Relaxed structures from a DFT study of the etch step (*O)SiF3 + FNO(g) → *ONO + SiF4(g) (FNO breaking the last Si-O back bond; once the site has reacted with 1 HF) on α-quartz SiO2(0001) with 9.7 geminal silanols per nm²

They can include metastable forms, forms that only their symmetry keeps from distorting, and reference structures, such as a clean host or a free molecule. Many lattices were held, and may come from another functional. Learned potentials proposed many of the starting structures, and made any amorphous part.

A slab (4 F, 27 H, 1 N, 83 O and 35 Si atoms), relaxed in r2SCAN+rVV10 with the first 56 atoms held:
150
Lattice="12.8783 0 0 -6.4392 11.153 0 0 0 27.5" pbc="T T F"
O 4.898 0.035 6
H 0.004 0.703 6.009
O 0.299 1.628 6
H 8.283 2.296 6.009
O 8.578 3.221 6
H 3.683 3.89 6.009
O 3.978 4.815 6
H -0.916 5.483 6.009
O -0.621 6.408 6
H 7.363 7.076 6.009
O 7.658 8.001 6
H 2.764 8.669 6.009
O 3.058 9.595 6
H -1.836 10.263 6.009
H 6.634 0.006 6.192
H 2.035 1.599 6.192
H 10.314 3.192 6.192
H 5.714 4.786 6.192
H 1.115 6.379 6.192
H -3.484 7.972 6.192
H 4.794 9.565 6.192
O 7.541 0.274 6.441
O 2.942 1.867 6.441
O -1.658 3.46 6.441
O 6.621 5.053 6.441
O 2.022 6.647 6.441
O -2.578 8.24 6.441
O 5.701 9.833 6.441
Si 4.106 0.968 7.098
Si -0.493 2.562 7.098
Si 7.786 4.155 7.098
Si 3.187 5.748 7.098
Si -1.413 7.341 7.098
Si 6.866 8.935 7.098
Si 2.267 10.528 7.098
O 9.677 0.513 7.697
O 5.077 2.107 7.697
O 0.478 3.7 7.697
O 8.757 5.293 7.697
O 4.157 6.887 7.697
O -0.442 8.48 7.697
O -5.042 10.073 7.697
O -0.869 1.538 8.291
O 7.41 3.131 8.291
O 2.81 4.724 8.291
O -1.789 6.317 8.291
O 6.49 7.911 8.291
O 1.891 9.504 8.291
O -2.709 11.097 8.291
Si 10.744 0.739 8.89
Si 6.144 2.333 8.89
Si 1.545 3.926 8.89
Si -3.054 5.519 8.89
Si 5.225 7.113 8.89
Si 0.625 8.706 8.89
Si -3.974 10.299 8.89
O 6.617 0.911 9.488
O 2.053 2.524 9.513
O 10.307 4.103 9.481
O 5.706 5.695 9.481
O 1.092 7.294 9.51
O -3.483 8.888 9.487
O 4.807 10.472 9.47
O 10.043 1.563 10.081
O 5.471 3.163 10.099
O 0.853 4.766 10.086
O 9.14 6.383 10.096
O 4.505 7.932 10.073
O -0.08 9.541 10.086
O -4.648 11.141 10.093
Si 1.746 1.478 10.71
Si 9.99 3.058 10.673
Si 5.416 4.661 10.689
Si 0.83 6.249 10.716
Si -3.742 7.88 10.723
Si 4.443 9.431 10.65
Si -0.14 11.033 10.691
O 2.956 9.694 11.215
O 4.841 0.117 11.344
O 0.263 1.705 11.308
O 8.507 3.276 11.269
O 3.952 4.847 11.338
O -0.604 6.454 11.43
O 7.735 8.217 11.463
O -1.789 3.27 11.834
O 6.543 4.914 11.822
O 1.973 6.469 11.839
O -2.576 8.095 11.822
O 7.392 0.087 11.865
O 2.836 1.671 11.9
O 5.501 9.595 11.851
Si 7.849 4.191 12.427
Si 2.311 10.572 12.41
Si 4.153 0.984 12.525
Si -0.462 2.596 12.45
Si 3.251 5.736 12.493
Si -1.332 7.372 12.542
Si 6.855 9.051 12.531
O 9.786 0.545 12.901
O 8.951 5.255 12.931
O 0.557 3.734 12.952
O 4.319 6.817 13.024
O 5.198 2.059 13.114
O -0.297 8.461 13.139
O -5.205 10.361 13.076
H -5.793 11.016 13.489
O -0.857 1.65 13.701
O 7.434 3.316 13.711
O 2.006 9.629 13.687
O 3.783 0 13.765
O 2.801 4.834 13.754
O -1.843 6.53 13.824
O 6.485 8.101 13.791
Si 10.734 0.799 14.2
Si 1.508 3.986 14.243
Si 6.238 2.409 14.32
Si -3.04 5.532 14.265
Si 5.241 7.2 14.295
Si 0.798 8.755 14.297
F -3.636 8.821 14.543
O 4.961 10.637 14.828
O 1.947 2.573 14.857
O -2.266 4.273 14.908
Si -3.444 10.358 14.879
O 7.037 1.153 14.953
O 5.883 5.877 15.005
O 1.513 7.468 14.954
H 6.713 0.246 15.142
H 10.217 3.394 15.105
H 1.092 6.59 15.124
H 4.524 9.806 15.092
H 8.897 1.535 15.228
O 9.86 1.711 15.243
H 6.844 5.896 15.17
H -0.272 4.758 15.337
O 0.678 4.962 15.275
H -4.134 7.163 15.284
H 3.36 7.807 15.316
O 4.309 8.043 15.335
H 5.392 4.178 15.375
O 8.834 6.205 15.371
O 0.128 9.733 15.427
O 5.474 3.212 15.501
F -4.711 10.98 15.548
H 2.28 2.506 15.774
H -0.74 9.549 15.805
F -2.436 10.245 16.12
F 2.927 2.398 17.323
N 4.465 1.805 17.398
O 4.968 2.219 18.305

A slab (4 F, 27 H, 1 N, 83 O and 35 Si atoms), relaxed in r2SCAN+rVV10 with the first 56 atoms held:
150
Lattice="12.8783 0 0 -6.4392 11.153 0 0 0 27.5" pbc="T T F"
O 4.898 0.035 6
H 0.004 0.703 6.009
O 0.299 1.628 6
H 8.283 2.296 6.009
O 8.578 3.221 6
H 3.683 3.89 6.009
O 3.978 4.815 6
H -0.916 5.483 6.009
O -0.621 6.408 6
H 7.363 7.076 6.009
O 7.658 8.001 6
H 2.764 8.669 6.009
O 3.058 9.595 6
H -1.836 10.263 6.009
H 6.634 0.006 6.192
H 2.035 1.599 6.192
H 10.314 3.192 6.192
H 5.714 4.786 6.192
H 1.115 6.379 6.192
H -3.484 7.972 6.192
H 4.794 9.565 6.192
O 7.541 0.274 6.441
O 2.942 1.867 6.441
O -1.658 3.46 6.441
O 6.621 5.053 6.441
O 2.022 6.647 6.441
O -2.578 8.24 6.441
O 5.701 9.833 6.441
Si 4.106 0.968 7.098
Si -0.493 2.562 7.098
Si 7.786 4.155 7.098
Si 3.187 5.748 7.098
Si -1.413 7.341 7.098
Si 6.866 8.935 7.098
Si 2.267 10.528 7.098
O 9.677 0.513 7.697
O 5.077 2.107 7.697
O 0.478 3.7 7.697
O 8.757 5.293 7.697
O 4.157 6.887 7.697
O -0.442 8.48 7.697
O -5.042 10.073 7.697
O -0.869 1.538 8.291
O 7.41 3.131 8.291
O 2.81 4.724 8.291
O -1.789 6.317 8.291
O 6.49 7.911 8.291
O 1.891 9.504 8.291
O -2.709 11.097 8.291
Si 10.744 0.739 8.89
Si 6.144 2.333 8.89
Si 1.545 3.926 8.89
Si -3.054 5.519 8.89
Si 5.225 7.113 8.89
Si 0.625 8.706 8.89
Si -3.974 10.299 8.89
O 6.65 0.912 9.459
O 10.321 4.101 9.467
O 5.676 5.695 9.51
O 1.103 7.301 9.517
O -3.492 8.88 9.471
O 4.815 10.471 9.455
O 2.055 2.54 9.56
O 10.047 1.565 10.084
O 5.468 3.154 10.104
O 0.845 4.779 10.078
O 9.14 6.376 10.1
O 4.468 7.934 10.05
O -0.068 9.544 10.087
O -4.651 11.147 10.087
Si 4.419 9.432 10.627
Si 1.743 1.467 10.744
Si 10 3.066 10.663
Si 5.391 4.646 10.705
Si 0.828 6.257 10.721
Si -3.761 7.883 10.713
Si -0.134 11.045 10.662
O 4.831 0.147 11.247
O 8.515 3.307 11.245
O 2.931 9.745 11.171
O 0.251 1.714 11.317
O 3.934 4.796 11.389
O -0.6 6.484 11.438
O 7.696 8.204 11.421
O -1.792 3.286 11.835
O 6.517 4.897 11.842
O -2.592 8.117 11.803
O 5.448 9.556 11.845
O 7.371 0.124 11.863
O 1.976 6.457 11.85
O 2.813 1.605 11.967
Si 7.844 4.189 12.414
Si 2.311 10.621 12.377
Si 4.15 0.87 12.521
Si -0.475 2.595 12.458
Si 3.232 5.708 12.526
Si -1.339 7.425 12.531
Si 6.842 9.071 12.496
O 9.774 0.599 12.886
O 0.553 3.724 12.972
O 8.902 5.267 12.965
O -5.225 10.379 12.965
O 5.17 1.993 13.115
O 4.334 6.751 13.064
O -0.282 8.496 13.122
O -0.891 1.707 13.738
O 7.437 3.253 13.666
O 2.023 9.679 13.657
O -2.545 10.914 13.659
O 2.737 4.848 13.813
O -1.869 6.585 13.806
O 6.469 8.146 13.78
H -5.591 10.79 13.763
Si 10.699 0.851 14.206
Si 6.202 2.413 14.273
Si 1.364 4.133 14.308
Si -3.105 5.659 14.276
Si 5.251 7.236 14.3
Si 0.8 8.835 14.277
F -3.415 9.071 14.933
O 4.893 10.686 14.861
O -2.374 4.425 15.02
O 6 5.965 15.049
O 1.509 7.567 14.981
H 10.156 3.514 15.137
O 0.466 5.213 15.147
H 1.027 6.71 15.114
H 4.452 9.854 15.102
H 6.665 0.309 15.22
O 6.882 1.274 15.174
O 9.824 1.791 15.228
H 2.27 2.206 15.183
H 5.613 4.493 15.206
H -0.486 5.005 15.204
H 6.971 6.108 15.171
Si -3.147 10.693 15.162
H 8.869 1.603 15.274
O 5.426 3.491 15.278
O 8.763 6.459 15.286
H -4.007 7.429 15.281
H 3.333 7.821 15.283
O 4.289 8.029 15.346
O 1.669 2.951 15.351
O 0.146 9.846 15.379
F 3.628 1.248 15.496
F -4.679 11.003 15.527
H -0.67 9.651 15.865
F -2.184 10.365 16.428
N 4.475 2.884 16.866
O 3.638 3.57 17.059

A slab (4 F, 27 H, 1 N, 83 O and 35 Si atoms), relaxed in r2SCAN+rVV10 with the first 56 atoms held:
150
Lattice="12.8783 0 0 -6.4392 11.153 0 0 0 27.5" pbc="T T F"
O 4.898 0.035 6
H 0.004 0.703 6.009
O 0.299 1.628 6
H 8.283 2.296 6.009
O 8.578 3.221 6
H 3.683 3.89 6.009
O 3.978 4.815 6
H -0.916 5.483 6.009
O -0.621 6.408 6
H 7.363 7.076 6.009
O 7.658 8.001 6
H 2.764 8.669 6.009
O 3.058 9.595 6
H -1.836 10.263 6.009
H 6.634 0.006 6.192
H 2.035 1.599 6.192
H 10.314 3.192 6.192
H 5.714 4.786 6.192
H 1.115 6.379 6.192
H -3.484 7.972 6.192
H 4.794 9.565 6.192
O 7.541 0.274 6.441
O 2.942 1.867 6.441
O -1.658 3.46 6.441
O 6.621 5.053 6.441
O 2.022 6.647 6.441
O -2.578 8.24 6.441
O 5.701 9.833 6.441
Si 4.106 0.968 7.098
Si -0.493 2.562 7.098
Si 7.786 4.155 7.098
Si 3.187 5.748 7.098
Si -1.413 7.341 7.098
Si 6.866 8.935 7.098
Si 2.267 10.528 7.098
O 9.677 0.513 7.697
O 5.077 2.107 7.697
O 0.478 3.7 7.697
O 8.757 5.293 7.697
O 4.157 6.887 7.697
O -0.442 8.48 7.697
O -5.042 10.073 7.697
O -0.869 1.538 8.291
O 7.41 3.131 8.291
O 2.81 4.724 8.291
O -1.789 6.317 8.291
O 6.49 7.911 8.291
O 1.891 9.504 8.291
O -2.709 11.097 8.291
Si 10.744 0.739 8.89
Si 6.144 2.333 8.89
Si 1.545 3.926 8.89
Si -3.054 5.519 8.89
Si 5.225 7.113 8.89
Si 0.625 8.706 8.89
Si -3.974 10.299 8.89
O -3.493 8.867 9.431
O 6.609 0.91 9.485
O 2.038 2.51 9.493
O 10.312 4.102 9.475
O 5.677 5.689 9.491
O 1.09 7.289 9.507
O 4.815 10.485 9.493
O 10.039 1.57 10.078
O 5.474 3.16 10.102
O 0.872 4.754 10.095
O 9.13 6.372 10.093
O 4.539 7.946 10.09
O -0.056 9.544 10.092
O -4.629 11.128 10.116
Si 1.769 1.478 10.711
Si 9.998 3.066 10.673
Si 5.41 4.651 10.7
Si 0.847 6.242 10.715
Si -3.675 7.879 10.69
Si 4.508 9.44 10.688
Si -0.125 11.036 10.7
O 0.288 1.693 11.335
O 8.532 3.308 11.297
O 3.044 9.688 11.314
O 4.868 0.095 11.376
O 3.957 4.806 11.387
O -0.563 6.394 11.464
O 7.856 8.246 11.508
O -2.429 8.103 11.664
O 7.451 0.117 11.832
O -1.765 3.275 11.821
O 6.541 4.922 11.825
O 2.001 6.465 11.827
O 5.629 9.61 11.841
O 2.875 1.699 11.869
Si -0.447 2.604 12.446
Si 7.858 4.23 12.44
Si 2.351 10.62 12.439
Si 3.25 5.726 12.509
Si -1.281 7.39 12.52
Si 4.13 0.928 12.562
Si 6.921 8.988 12.575
O 9.828 0.607 12.912
O 0.585 3.731 12.959
O 8.917 5.319 12.961
O 5.203 2.025 13.126
O 4.306 6.798 13.058
O -0.202 8.455 13.078
O -5.222 10.267 13.351
O 7.433 3.34 13.72
O 6.499 7.978 13.749
O 3.649 0.046 13.782
O -0.837 1.737 13.756
O 2.774 4.871 13.807
O -1.828 6.561 13.79
O 1.995 9.752 13.754
H -5.923 10.75 13.838
F -3.166 8.844 14.039
Si 10.764 0.848 14.222
Si 6.262 2.389 14.288
Si 1.413 4.144 14.274
Si -3.088 5.68 14.287
Si 5.232 7.177 14.322
Si 0.763 8.862 14.307
Si -3.709 10.196 14.802
O 5.057 10.678 14.777
O 7.042 1.173 14.997
O -2.341 4.414 14.976
O 1.513 7.628 15.041
H 6.715 0.247 15.141
H 1.581 1.964 15.058
O 5.845 5.855 15.072
H 4.645 9.848 15.089
O 1.853 2.89 15.222
H 10.146 3.543 15.177
H -0.43 4.976 15.218
O 0.527 5.171 15.178
H 1.057 6.77 15.195
H 8.924 1.511 15.294
O 9.883 1.702 15.299
H 5.392 4.197 15.344
H 6.802 5.93 15.263
H -4.178 7.374 15.339
H 3.376 7.922 15.314
O 4.34 8.098 15.328
O -0.037 9.826 15.349
F 1.868 0.383 15.389
O 8.795 6.403 15.352
O 5.463 3.219 15.477
H -0.994 9.754 15.541
F -4.737 9.23 15.676
N 3.731 1.944 15.993
F -2.558 10.251 16.01
O 3.648 1.963 17.082

A slab (4 F, 27 H, 1 N, 83 O and 35 Si atoms), relaxed in r2SCAN+rVV10 with the first 56 atoms held:
150
Lattice="12.8783 0 0 -6.4392 11.153 0 0 0 27.5" pbc="T T F"
O 4.898 0.035 6
H 0.004 0.703 6.009
O 0.299 1.628 6
H 8.283 2.296 6.009
O 8.578 3.221 6
H 3.683 3.89 6.009
O 3.978 4.815 6
H -0.916 5.483 6.009
O -0.621 6.408 6
H 7.363 7.076 6.009
O 7.658 8.001 6
H 2.764 8.669 6.009
O 3.058 9.595 6
H -1.836 10.263 6.009
H 6.634 0.006 6.192
H 2.035 1.599 6.192
H 10.314 3.192 6.192
H 5.714 4.786 6.192
H 1.115 6.379 6.192
H -3.484 7.972 6.192
H 4.794 9.565 6.192
O 7.541 0.274 6.441
O 2.942 1.867 6.441
O -1.658 3.46 6.441
O 6.621 5.053 6.441
O 2.022 6.647 6.441
O -2.578 8.24 6.441
O 5.701 9.833 6.441
Si 4.106 0.968 7.098
Si -0.493 2.562 7.098
Si 7.786 4.155 7.098
Si 3.187 5.748 7.098
Si -1.413 7.341 7.098
Si 6.866 8.935 7.098
Si 2.267 10.528 7.098
O 9.677 0.513 7.697
O 5.077 2.107 7.697
O 0.478 3.7 7.697
O 8.757 5.293 7.697
O 4.157 6.887 7.697
O -0.442 8.48 7.697
O -5.042 10.073 7.697
O -0.869 1.538 8.291
O 7.41 3.131 8.291
O 2.81 4.724 8.291
O -1.789 6.317 8.291
O 6.49 7.911 8.291
O 1.891 9.504 8.291
O -2.709 11.097 8.291
Si 10.744 0.739 8.89
Si 6.144 2.333 8.89
Si 1.545 3.926 8.89
Si -3.054 5.519 8.89
Si 5.225 7.113 8.89
Si 0.625 8.706 8.89
Si -3.974 10.299 8.89
O 6.647 0.913 9.463
O 2.047 2.528 9.529
O 10.308 4.103 9.481
O 5.698 5.692 9.483
O 1.094 7.296 9.514
O -3.48 8.884 9.471
O 4.793 10.475 9.489
O 10.033 1.567 10.075
O 5.473 3.157 10.105
O 0.84 4.767 10.078
O 9.141 6.379 10.094
O 4.495 7.932 10.069
O -0.068 9.548 10.088
O -4.645 11.143 10.094
Si 1.754 1.473 10.726
Si 9.979 3.061 10.671
Si 5.41 4.658 10.692
Si 0.814 6.247 10.713
Si -3.758 7.88 10.705
Si 4.431 9.424 10.664
Si -0.106 11.048 10.675
O 2.948 9.676 11.248
O 4.874 0.167 11.306
O 0.272 1.703 11.335
O 8.506 3.298 11.281
O 3.942 4.839 11.337
O -0.63 6.465 11.407
O 7.696 8.196 11.401
O 7.424 0.12 11.848
O -1.8 3.259 11.836
O 6.53 4.919 11.829
O -2.607 8.11 11.817
O 2.852 1.669 11.91
O 1.947 6.446 11.851
O 5.481 9.574 11.871
Si 7.842 4.21 12.441
Si 2.317 10.584 12.429
Si 4.2 1.011 12.505
Si -0.466 2.607 12.452
Si 3.234 5.718 12.494
Si -1.341 7.406 12.513
Si 6.862 9.034 12.507
O 9.833 0.525 12.916
O 0.527 3.777 12.94
O 8.93 5.298 12.936
O 4.288 6.805 13.035
O -5.142 10.281 13.034
O 5.199 2.101 13.136
O -0.269 8.478 13.075
O 7.437 3.338 13.727
O 1.965 9.684 13.726
H -5.575 10.848 13.684
O -2.598 11.045 13.693
O -0.851 1.717 13.752
O 2.789 4.807 13.756
O -1.847 6.586 13.814
O 6.503 8.05 13.753
Si 10.742 0.847 14.225
Si 1.471 4.012 14.239
Si -3.088 5.647 14.269
Si 5.229 7.21 14.284
Si 0.761 8.774 14.287
Si 6.244 2.428 14.354
O 7.081 1.139 14.887
O 1.99 2.639 14.909
O 4.972 10.706 14.92
O -2.364 4.411 15.011
O 5.815 5.897 15.05
H 8.503 7.309 15.05
O 1.481 7.491 14.954
N 4.004 0.313 15.056
H 10.135 3.514 15.141
H 1.064 6.612 15.114
H 4.533 9.839 15.062
H 6.682 0.32 15.229
H 8.887 1.564 15.233
O 9.846 1.772 15.231
H -0.348 4.822 15.26
O 0.616 4.969 15.267
H 6.763 5.915 15.266
O 8.794 6.426 15.313
H 3.368 7.896 15.291
O 4.314 8.135 15.277
O 0.014 9.697 15.422
H 1.414 2.153 15.507
H 5.364 4.132 15.465
O 5.517 3.178 15.572
O -2.925 10.699 15.793
H -0.586 9.278 16.045
F 7.102 9.239 16.312
F 0.669 0.656 16.459
Si 6.826 10.47 17.234
F 5.374 10.453 17.794
F -5.053 10.415 18.433

A slab (4 F, 27 H, 1 N, 83 O and 35 Si atoms), relaxed in r2SCAN+rVV10 with the first 56 atoms held:
150
Lattice="12.8783 0 0 -6.4392 11.153 0 0 0 27.5" pbc="T T F"
O 4.898 0.035 6
H 0.004 0.703 6.009
O 0.299 1.628 6
H 8.283 2.296 6.009
O 8.578 3.221 6
H 3.683 3.89 6.009
O 3.978 4.815 6
H -0.916 5.483 6.009
O -0.621 6.408 6
H 7.363 7.076 6.009
O 7.658 8.001 6
H 2.764 8.669 6.009
O 3.058 9.595 6
H -1.836 10.263 6.009
H 6.634 0.006 6.192
H 2.035 1.599 6.192
H 10.314 3.192 6.192
H 5.714 4.786 6.192
H 1.115 6.379 6.192
H -3.484 7.972 6.192
H 4.794 9.565 6.192
O 7.541 0.274 6.441
O 2.942 1.867 6.441
O -1.658 3.46 6.441
O 6.621 5.053 6.441
O 2.022 6.647 6.441
O -2.578 8.24 6.441
O 5.701 9.833 6.441
Si 4.106 0.968 7.098
Si -0.493 2.562 7.098
Si 7.786 4.155 7.098
Si 3.187 5.748 7.098
Si -1.413 7.341 7.098
Si 6.866 8.935 7.098
Si 2.267 10.528 7.098
O 9.677 0.513 7.697
O 5.077 2.107 7.697
O 0.478 3.7 7.697
O 8.757 5.293 7.697
O 4.157 6.887 7.697
O -0.442 8.48 7.697
O -5.042 10.073 7.697
O -0.869 1.538 8.291
O 7.41 3.131 8.291
O 2.81 4.724 8.291
O -1.789 6.317 8.291
O 6.49 7.911 8.291
O 1.891 9.504 8.291
O -2.709 11.097 8.291
Si 10.744 0.739 8.89
Si 6.144 2.333 8.89
Si 1.545 3.926 8.89
Si -3.054 5.519 8.89
Si 5.225 7.113 8.89
Si 0.625 8.706 8.89
Si -3.974 10.299 8.89
O 6.663 0.913 9.447
O 2.056 2.536 9.55
O 10.308 4.104 9.484
O 5.689 5.689 9.485
O 1.086 7.293 9.51
O -3.485 8.883 9.469
O 4.792 10.477 9.494
O 10.035 1.57 10.076
O 5.471 3.153 10.107
O 0.833 4.765 10.074
O 9.14 6.377 10.093
O 4.5 7.936 10.07
O -0.066 9.55 10.086
O -4.645 11.145 10.094
Si 1.75 1.471 10.736
Si 9.984 3.062 10.676
Si 5.404 4.655 10.695
Si 0.803 6.245 10.709
Si -3.757 7.877 10.703
Si 4.435 9.426 10.671
Si -0.093 11.053 10.661
O 4.88 0.192 11.27
O 0.271 1.706 11.344
O 8.511 3.298 11.289
O 3.937 4.83 11.347
O 2.956 9.675 11.266
O -0.642 6.452 11.404
O 7.696 8.18 11.403
O 7.429 0.128 11.838
O -1.796 3.263 11.842
O 6.53 4.92 11.825
O 1.941 6.451 11.837
O -2.605 8.118 11.81
O 5.496 9.58 11.872
O 2.828 1.628 11.951
Si 7.845 4.22 12.44
Si 2.318 10.596 12.436
Si 4.215 1.011 12.486
Si -0.462 2.616 12.463
Si 3.228 5.733 12.488
Si -1.342 7.405 12.508
Si 6.864 9.015 12.509
O 9.837 0.542 12.908
O 8.929 5.311 12.932
O 0.533 3.78 12.956
O 4.289 6.827 13.002
O -0.261 8.474 13.047
O -5.123 10.256 13.044
O 5.2 2.123 13.102
H -5.598 10.876 13.614
O 7.436 3.355 13.733
O 1.954 9.717 13.741
O -2.358 10.993 13.685
O -0.842 1.715 13.757
O 2.779 4.853 13.768
O -1.862 6.609 13.816
O 6.502 8.035 13.756
Si 10.744 0.848 14.222
Si 6.252 2.418 14.328
Si 1.456 4.069 14.263
Si -3.093 5.654 14.271
Si 5.21 7.208 14.274
Si 0.73 8.813 14.284
O 7.077 1.123 14.848
N -3.276 11.109 14.754
O 4.968 10.699 14.904
O 2.002 2.74 14.984
O -2.351 4.415 14.989
O 5.759 5.877 15.032
O 1.487 7.556 14.96
H 4.526 9.832 15.049
H 6.689 0.275 15.145
H 10.146 3.522 15.137
H 8.459 7.274 15.083
H 8.894 1.564 15.233
O 9.851 1.774 15.231
O 0.584 5.052 15.247
H 1.052 6.696 15.166
H -0.377 4.886 15.257
H 6.699 5.87 15.277
O 8.783 6.399 15.328
H 3.343 7.915 15.264
O 4.296 8.141 15.256
H -1.059 9.626 15.397
O -0.094 9.713 15.376
H 1.418 2.158 15.479
H 5.239 4.038 15.461
O 5.494 3.109 15.564
O -3.046 10.299 15.58
F 7.072 9.238 16.312
F 0.647 0.656 16.462
Si 6.792 10.471 17.232
F 5.333 10.455 17.775
F -5.104 10.409 18.444

A slab (4 F, 27 H, 1 N, 83 O and 35 Si atoms), relaxed in r2SCAN+rVV10 with the first 56 atoms held:
150
Lattice="12.8783 0 0 -6.4392 11.153 0 0 0 27.5" pbc="T T F"
O 4.898 0.035 6
H 0.004 0.703 6.009
O 0.299 1.628 6
H 8.283 2.296 6.009
O 8.578 3.221 6
H 3.683 3.89 6.009
O 3.978 4.815 6
H -0.916 5.483 6.009
O -0.621 6.408 6
H 7.363 7.076 6.009
O 7.658 8.001 6
H 2.764 8.669 6.009
O 3.058 9.595 6
H -1.836 10.263 6.009
H 6.634 0.006 6.192
H 2.035 1.599 6.192
H 10.314 3.192 6.192
H 5.714 4.786 6.192
H 1.115 6.379 6.192
H -3.484 7.972 6.192
H 4.794 9.565 6.192
O 7.541 0.274 6.441
O 2.942 1.867 6.441
O -1.658 3.46 6.441
O 6.621 5.053 6.441
O 2.022 6.647 6.441
O -2.578 8.24 6.441
O 5.701 9.833 6.441
Si 4.106 0.968 7.098
Si -0.493 2.562 7.098
Si 7.786 4.155 7.098
Si 3.187 5.748 7.098
Si -1.413 7.341 7.098
Si 6.866 8.935 7.098
Si 2.267 10.528 7.098
O 9.677 0.513 7.697
O 5.077 2.107 7.697
O 0.478 3.7 7.697
O 8.757 5.293 7.697
O 4.157 6.887 7.697
O -0.442 8.48 7.697
O -5.042 10.073 7.697
O -0.869 1.538 8.291
O 7.41 3.131 8.291
O 2.81 4.724 8.291
O -1.789 6.317 8.291
O 6.49 7.911 8.291
O 1.891 9.504 8.291
O -2.709 11.097 8.291
Si 10.744 0.739 8.89
Si 6.144 2.333 8.89
Si 1.545 3.926 8.89
Si -3.054 5.519 8.89
Si 5.225 7.113 8.89
Si 0.625 8.706 8.89
Si -3.974 10.299 8.89
O 6.626 0.911 9.48
O 2.052 2.52 9.502
O 10.307 4.104 9.483
O 5.701 5.692 9.48
O 1.09 7.293 9.511
O -3.489 8.886 9.484
O 4.805 10.473 9.471
O 10.04 1.562 10.079
O 5.47 3.16 10.101
O 0.854 4.761 10.086
O 9.138 6.384 10.096
O 4.522 7.936 10.083
O -0.079 9.541 10.083
O -4.645 11.139 10.097
Si 1.748 1.481 10.704
Si 9.985 3.057 10.673
Si 5.412 4.659 10.689
Si 0.827 6.244 10.715
Si -3.734 7.88 10.723
Si 4.459 9.436 10.659
Si -0.134 11.035 10.684
O 2.977 9.686 11.242
O 4.845 0.129 11.323
O 0.265 1.705 11.305
O 8.502 3.277 11.265
O 3.948 4.843 11.338
O -0.608 6.438 11.426
O 7.756 8.224 11.487
O -1.795 3.261 11.836
O 6.538 4.913 11.823
O 1.967 6.462 11.841
O -2.557 8.097 11.806
O 5.538 9.626 11.844
O 7.398 0.083 11.857
O 2.838 1.68 11.891
Si -0.465 2.592 12.449
Si 7.841 4.183 12.429
Si 2.312 10.572 12.421
Si 4.142 0.966 12.517
Si 3.242 5.726 12.496
Si -1.328 7.363 12.537
Si 6.859 9.04 12.55
O 9.781 0.551 12.908
O 0.547 3.735 12.95
O 8.941 5.246 12.939
O 4.303 6.81 13.032
O 5.183 2.019 13.149
O -0.287 8.448 13.126
O -5.203 10.351 13.153
H -5.813 11.035 13.486
O -0.847 1.629 13.692
O 7.421 3.296 13.702
O 1.995 9.64 13.701
O -2.705 11.092 13.703
O 2.794 4.82 13.754
O -1.848 6.526 13.817
O 6.461 8.092 13.793
Si 10.739 0.79 14.203
Si 1.494 3.983 14.245
Si 6.24 2.384 14.334
Si -3.034 5.516 14.265
Si 5.222 7.188 14.305
Si 0.782 8.762 14.302
F -3.764 8.718 14.383
Si -3.583 10.262 14.731
O 4.964 10.617 14.809
O 1.917 2.566 14.861
O -2.242 4.254 14.88
O 7.053 1.133 14.961
O 5.868 5.863 15.005
O 1.51 7.482 14.964
H 6.729 0.224 15.147
H 10.236 3.385 15.107
H 1.086 6.608 15.144
H 4.524 9.796 15.098
H 6.826 5.881 15.183
H 8.916 1.523 15.255
O 9.879 1.699 15.258
H -0.28 4.754 15.342
O 0.669 4.965 15.274
H -4.111 7.125 15.328
H 3.347 7.808 15.334
O 4.298 8.036 15.345
H 5.383 4.142 15.407
O 8.851 6.166 15.394
O 0.072 9.728 15.415
O 5.493 3.18 15.529
F -4.748 10.924 15.547
H -0.855 9.596 15.669
H 2.213 2.501 15.793
F -2.535 10.039 15.952
N 4.266 1.545 17.119
F 2.874 2.405 17.316
O 4.883 1.63 18.045
